Calculated properties

Compound, Space group, Case, Functional, Result
Au3SF2, Immm, "+2.4% uniaxial strain along [100], other dimensions held", r²SCAN+D3(BJ), lowest optical phonon at the zone centre (negative if imaginary) -102.2 cm⁻¹
K2MgSnTe4, I-42m, -, hybrid DFT (HSE06), lowest optical phonon at the zone centre (negative if imaginary) 55.73 cm⁻¹
InGaAl4P2As4, Cm, +1% biaxial strain in the (100) plane, DFT (r2SCAN), lowest optical phonon at the zone centre (negative if imaginary) 71.51 cm⁻¹; mean electronic relative permittivity 8.843; long-wavelength refractive index (mean over directions) 2.974
Pb3HgTe4, Cmmm, -, PET-MAD-S 1.6 (machine-learned potential), lowest optical phonon at the zone centre (negative if imaginary) 17.54 cm⁻¹
ScPd2Al3, P6/mmm, -, PET-OMat-S (machine-learned potential), lowest optical phonon at the zone centre (negative if imaginary) -70.56 cm⁻¹
CuAl3P2S2, P-4m2, -, DFT-PBEsol, lowest optical phonon at the zone centre (negative if imaginary) 77.06 cm⁻¹
BaAg2Si2, I4/mmm, -1% biaxial strain in the (110) plane, DFT-PBEsol, lowest optical phonon at the zone centre (negative if imaginary) 70.11 cm⁻¹
Cu2InAlTeSe3, P1, -, DFT-PBEsol, lowest optical phonon at the zone centre (negative if imaginary) 56.15 cm⁻¹
PdAuIn2, P-3m1, +1.5% biaxial strain in the (0001) plane, hybrid DFT (HSE06), lowest optical phonon at the zone centre (negative if imaginary) 80.81 cm⁻¹
Mg2Zn3S5, R3m, +2.25% shear strain between [1-100] and [11-20], DFT-PBEsol, lowest optical phonon at the zone centre (negative if imaginary) 44.49 cm⁻¹
K3Ag3P2, R-3m, on the lattice of K3Ag3As2, DFT (r2SCAN), lowest optical phonon at the zone centre (negative if imaginary) 59.44 cm⁻¹; mean electronic relative permittivity 6.658; long-wavelength refractive index (mean over directions) 2.580
MgS2, Pnnm, -, HISS+SOC, lowest optical phonon at the zone centre (negative if imaginary) 94.63 cm⁻¹
Ta4VC2N3, P3m1, -, SevenNet-0 (machine-learned potential), lowest optical phonon at the zone centre (negative if imaginary) 39.81 cm⁻¹
SrIrNiP2, I-4m2, -, DFT-PBEsol, lowest optical phonon at the zone centre (negative if imaginary) 95.72 cm⁻¹
ScInN2, P3m1, -, PET-OMat-S (machine-learned potential), lowest optical phonon at the zone centre (negative if imaginary) 121.3 cm⁻¹; mean lattice thermal conductivity at 300 K 59.76 W/(m K); lattice thermal conductivity across the c axis at 300 K 67.36 W/(m K); lattice thermal conductivity along the c axis at 300 K 44.56 W/(m K); mean lattice thermal conductivity at 300 K with a single isotope of each element 60.04 W/(m K)
VMnGa, I4mm, "+1.5% uniaxial strain along [001], other dimensions held", DFT-PBEsol, lowest optical phonon at the zone centre (negative if imaginary) 180.4 cm⁻¹